DFT (r2SCAN) predicts that Na2Mg2P3O9N (P2_13) (remark: without LO-TO splitting) has a highest phonon wavenumber at q = 0 (without LO–TO splitting) of 1207 cm^-1.
DFT (r2SCAN) predicts that ordered AuBSe0.5S1.5 (C2) (remark: has imaginary modes; without LO-TO splitting) has a highest phonon wavenumber at q = 0 (without LO–TO splitting) of 644 cm^-1.